Computed values

Compound	Method	Stretched Al-C bond length in the TS geometry (bond breaking) [angstrom]	Magnitude of the TS imaginary frequency with the slab atoms held fixed [cm⁻¹]	net atomic Bader charges summed over the adsorbate in the transition state [e]	Zero-point energy correction to the forward activation energy [eV]
the reaction Al(C2H5)I* → AlI* + C2H5* on Al/Cu-terminated η2-CuAl(001) (axes b < c < a)	rev-vdW-DF2	3.55	53	-0.93	-0.02